Calculated properties

With r²SCAN+rVV10, we obtain for Ba3CaBr8 in P-43m a formation energy ΔEcp relative to the most competing phases of 51 meV/atom.
Calculations on SbSnTe4 in P-3m1 with r²SCAN+rVV10 yield a formation energy ΔEcp relative to the most competing phases of 36 meV/atom and a density of states at the Fermi energy of 0.04 per eV per atom.
With r²SCAN, we obtain for BeN2SY2 in R-3m a formation energy ΔEcp relative to the most competing phases of 54 meV/atom.
With r²SCAN+rVV10, we obtain for Pd3AuTl2Se in I4/mmm a formation energy ΔEcp relative to the most competing phases of 30 meV/atom and a density of states at the Fermi energy of 0.24 per eV per atom.
With r²SCAN, we obtain for CNa2O3 in C2 a formation energy ΔEcp relative to the most competing phases of -235 meV/atom.
With r²SCAN, we obtain for Br3Li5O in Immm a formation energy ΔEcp relative to the most competing phases of 25 meV/atom.
With r²SCAN, we obtain for Bi4KPd3 in P-3m1 a formation energy ΔEcp relative to the most competing phases of 30 meV/atom and a density of states at the Fermi energy of 0.44 per eV per atom.
With r²SCAN, we obtain for O4SnTi in Pnc2 a formation energy ΔEcp relative to the most competing phases of 26 meV/atom.
Calculations on SrRu2B2 in I4/mmm with r²SCAN yield a formation energy ΔEcp relative to the most competing phases of -25 meV/atom and a density of states at the Fermi energy of 0.42 per eV per atom.
Calculations on Ti4InB2C2 in R3m with r²SCAN yield a formation energy ΔEcp relative to the most competing phases of 30 meV/atom and a density of states at the Fermi energy of 0.19 per eV per atom.
With r²SCAN+rVV10, we obtain for Mg2O6ScTa in R3 a formation energy ΔEcp relative to the most competing phases of 32 meV/atom and a cohesive energy Ec of 6.63 eV atom⁻¹.
With r²SCAN+rVV10, we obtain for Hg2IInSe3 in P2_1 a formation energy ΔEcp relative to the most competing phases of 23 meV/atom.